DFT results

At the r²SCAN+U+rVV10 level, V2OF7 in Cm shows an electric field gradient V_zz at O of 4.40 ×10²¹ V/m², a quadrupole asymmetry parameter for oxygen of 0.69, a magnitude of the O quadrupole coupling constant of 2.73 MHz and a position of the highest-frequency peak in the oxygen NQR spectrum of 0.759 MHz.
At the r²SCAN+U level, FeCO3 in C2/c shows an electric field gradient V_zz at Fe of 18.7 ×10²¹ V/m², a quadrupole asymmetry parameter for iron of 0.26, an electric field gradient V_zz at C of 2.95 ×10²¹ V/m² and a quadrupole asymmetry parameter for carbon of 0.06.
According to DFT-r2SCAN, Y3Ir2PdSn3 in P-62m has an electric field gradient V_zz at Sn of -11.9 ×10²¹ V/m² and a quadrupole asymmetry parameter for tin of 0.11.
At the r²SCAN+U level, URb2I6 in P2_1/c shows an electric field gradient V_zz at Rb of -0.94 ×10²¹ V/m², a quadrupole asymmetry parameter for rubidium of 0.61, a magnitude of the Rb quadrupole coupling constant of 3.03 MHz and a position of the highest-frequency peak in the rubidium NQR spectrum of 1.60 MHz.
According to DFT-r2SCAN, CoFe3Y2 in R-3m has an electric field gradient V_zz at Y of -1.30 ×10²¹ V/m², a quadrupole asymmetry parameter for yttrium of 0.00, an electric field gradient V_zz at Fe of -5.17 ×10²¹ V/m², a quadrupole asymmetry parameter for iron of 0.30, an electric field gradient V_zz at Co of -3.44 ×10²¹ V/m² and a quadrupole asymmetry parameter for cobalt of 0.00.
At the DFT-r2SCAN level, ZnPt2Sr2 in C2/c shows an electric field gradient V_zz at Sr of 8.15 ×10²¹ V/m², a quadrupole asymmetry parameter for strontium of 0.69, a magnitude of the Sr quadrupole coupling constant of 60.1 MHz, a position of the highest-frequency peak in the strontium NQR spectrum of 9.63 MHz, an electric field gradient V_zz at Zn of -7.32 ×10²¹ V/m² and a quadrupole asymmetry parameter for zinc of 0.38.
At the DFT-r2SCAN level, Ir2TiHfCa in I-4m2 shows an electric field gradient V_zz at Ca of 1.56 ×10²¹ V/m², a quadrupole asymmetry parameter for calcium of 0.00, a magnitude of the Ca quadrupole coupling constant of 1.53 MHz, a position of the highest-frequency peak in the calcium NQR spectrum of 0.329 MHz, an electric field gradient V_zz at Hf of 17.1 ×10²¹ V/m² and a quadrupole asymmetry parameter for hafnium of 0.00.
According to DFT-r2SCAN, Ca2MgPd3Ge4 in P-4m2 has an electric field gradient V_zz at Ca of 1.45 ×10²¹ V/m², a quadrupole asymmetry parameter for calcium of 0.03, a magnitude of the Ca quadrupole coupling constant of 1.43 MHz, a position of the highest-frequency peak in the calcium NQR spectrum of 0.306 MHz, an electric field gradient V_zz at Mg of -0.13 ×10²¹ V/m² and a quadrupole asymmetry parameter for magnesium of 0.00.